DFT results

crystal  case  method  remark  onset of the O K-edge absorption (where the cross-section reaches 0.25 Mb) [eV]  centroid of the O K-edge absorption (over 528 to 548 eV) [eV]  peak energy of the O K-edge absorption (1st of 2 peaks) [eV]  peak energy of the O K-edge absorption (2nd of 2 peaks) [eV]
amorphous form of InGaZnO4  O atom (neighbours Ga at 1.87 Å (which has 4 O), In at 2.16 Å (5 O), Zn at 2.26 Å (5 O), In at 2.34 Å (5 O); 2.39 Å from the defect) at an O vacancy (charge +2; the missing O was bonded to 3 In and 1 Zn; nearest metals Zn at 1.7 Å, In at 2.2 Å, In at 2.3 Å, Ga at 3.1 Å and Ga at 3.3 Å), 1 eV broadening, energy scale calibrated to ZnO's measured peak  LAK with a full core hole on r2SCAN geometries  such values missed their lab check; a learned potential made the glass; includes a lasting rearrangement of the glass  531.68  537.92  533.4  536.9